Compound	Case	Method	Remark	Initial-state O 1s binding-energy shift (relative to its element's mean in the defect-free film) [eV]	Initial-state O 1s binding-energy shift (relative to the same atom without the defect) [eV]
amorphous Ga-Zn oxide (Ga:Zn = 5:1)	O atom (bonded to 3 Ga; 2.81 Å from the defect) at interstitial H (charge -1; as H on metal; nearest metals Ga at 1.7 Å, Ga at 2.0 Å, Ga at 2.5 Å, Zn at 2.9 Å and Ga at 3.1 Å)	r2SCAN	not checked against measurements; a learned potential made the glass; usually not the lowest form at this charge; without the cell's charged background, about 0.2 eV higher per unit of positive charge; with the core hole its sign may differ	0.00	-0.10
amorphous InGaZnO4 (cooled at 270 K/ps)	O atom (bonded to 3 In and 1 Ga; 3.64 Å from the defect) at an O vacancy (charge +2; the missing O was bonded to 1 In, 1 Ga and 1 Zn; nearest metals Zn at 2.1 Å, In at 2.5 Å, Ga at 3.0 Å, Ga at 3.1 Å and Ga at 3.5 Å)	r2SCAN	not checked against measurements; a learned potential made the glass; without the cell's charged background, about 0.2 eV higher per unit of positive charge; with the core hole its sign may differ	0.21	0.19